Within DFT (PBEsol), a neutral aluminum vacancy (12-fold site) in Al<sub>5</sub>Ga<sub>2</sub>Ca<sub>2</sub> [P4/mmm] (36-atom cell, chemical potentials of the pure elements) is found to have an E<sub>form</sub> of 0.53 eV. Within SG4, the (001) surface of Ba2MgO3 [C2/c] (18.7 Å film) is found to have an ionization potential of 4.02 eV. Y2RuIn3 [P63/mmc] was studied in DFT (PBEsol), where its lowest ω<sub>opt</sub>(Γ) (< 0 if imaginary) equals 50.65 cm-1. A neutral germanium vacancy (site 5 of 5) in SnGe<sub>7</sub> [C2/m] (32-atom supercell, Ge-rich conditions) was studied in DFT (PBEsol) (remark: doubtful: a label or description may not fit the structure that was computed), where its E<sub>form</sub> equals 1.68 eV. Pb<sub>8</sub>Se<sub>5</sub>Te<sub>3</sub> [C2/m] was studied in DD-PBE0, where its calculated maximum gap around the Fermi energy equals 0.720 eV and its calculated energy gap between occupied and unoccupied states equals 0.720 eV. ZrBaP<sub>2</sub> [R-3m] was studied in DFT (r2SCAN), where its electronic density of states near the Fermi level (within about 0.2 eV) equals 0.133 states/eV per atom. Within BLYP, a substitutional palladium impurity at the magnesium site in wolframite-type MoMgO<sub>4</sub> (1 out of 4) (remark: doubtful: it includes the strain energy of another functional's geometry) is found to have a substitutional energy of 6.34 eV. A (100) slab of USiS [P4/nmm] (7.4 Å slab) was studied in DFT (PBEsol), where its electronic density of states near the Fermi level (within about 0.2 eV) equals 1.754 states/eV per atom, its spin polarization near the Fermi level equals 80.72 % and its largest local spin magnetic moment μ<sub>spin</sub> equals 1.764 μB. Within hybrid DFT (HSE06), a (100) slab of FeLaCN [P4/nmm] (5.4 Å slab) is found to have an electronic density of states near the Fermi level (within about 0.2 eV) of 0.153 states/eV per atom, a spin polarization near the Fermi level of 61.59 % and a largest local spin magnetic moment μ<sub>spin</sub> of 2.847 μB. Within DFT (PBEsol), Pb<sub>5</sub>SSe<sub>3</sub>Te [I4mm] (remark: doubtful: the gap is so narrow that the bands may be inverted) is found to have an electron band mass of 0.53 m_e. Within PET-OMat-S (machine-learned potential), Sn<sub>2</sub>Pd<sub>4</sub>ScMg [R-3m] is found to have a lowest ω<sub>opt</sub>(Γ) (< 0 if imaginary) of 47.09 cm-1. Within DFT (r2SCAN), Mn substituting for Hf (site 3 of 3) in Hf5TiC6 [P-3m1] (1 in 20) is found to have a lattice parameter a of 3.239 Å, a c-axis lattice parameter of 15.83 Å, an average bond length at the dopant site (6 nearest neighbors) of 2.253 Å and an atomic volume change ΔΩ/Ω<sub>0</sub> of -1.008 %.